Ta4Mo, (001) thin film, film thickness ~8 Å, {100}-oriented with respect to the parent cubic axes, Nb in place of the outermost Ta by DFT-HSE06 → density of states within about 0.2 eV of the Fermi level 0.905 states/eV per atom
Hf15Te10Br2 (Cm, #8), pair in the far arrangement by DFT-PBEsol → density of states within about 0.4 eV of the Fermi level 0.503 states/eV per atom
Mg3ZrCu4 (R-3m, #166) by DFT-HSE06 → computed band gap 0.00 eV
YAu2 (I4/mmm, #139), (001) slab, d_slab = 8.9 Å by HSEsol → density of states within about 0.2 eV of the Fermi level 0.682 states/eV per atom